formula; symmetry; system; theory; remark; result
MgO; Fm-3m; interstitial K; DFT (r2SCAN); -; potassium Bader net charge at a total defect charge of +1 0.65 e
the gas-phase dissociation Hmmp → CH3OCH2C(CH3)2 + OH; -; parent molecule: 1-methoxy-2-methyl-2-propanol; PBE0-D3(BJ)//ωB97X-D3(BJ); not checked against measurements; bond dissociation energy at 0 K 3.92 eV
reaction [RuF(OH)₃(H₂O)₂] + HF ⇌ [RuF₂(OH)₂(H₂O)₂] + H₂O in aqueous solution; -; -; PBE0-D3(BJ)/SMD//B3LYP-D4 with no outer waters; not checked against measurements, and ωB97M-V/SMD's mean absolute error on binding constants is 8.1 log units; logarithmic equilibrium constant log K at 25 °C 4.0
a-InGaO (In:Ga = 3:1); -; "O atom (of a hydroxyl; neighbours In at 2.13 Å (which has 6 O), Ga at 2.20 Å (5 O), In at 2.25 Å (5 O); H at 0.972 Å; 0.97 Å from the defect) at interstitial H (charge +1; as a hydroxyl; nearest metals In at 2.8 Å, Ga at 2.9 Å, In at 2.9 Å, In at 3.1 Å and In at 3.1 Å)"; r2SCAN with half a core hole; "such values missed their lab check; a learned potential made the glass; includes a lasting rearrangement of the glass"; "oxygen K-edge absorption threshold shift ΔE relative to the same atom in the absence of the defect 2.34 eV; O K-edge absorption centroid shift relative to the same atom without the defect 1.34 eV"